Computed values

δ′-dititanium nitride [I41/amd] (-2% (001) biaxial strain) was studied in PBEsol, where its calculated band gap equals 0.00 eV. monoclinic Nb2TiVSe8 [C2/m] (+0.75% (001) biaxial strain) was studied in r2SCAN, where its magnetization M equals 0.22 μ_B/atom.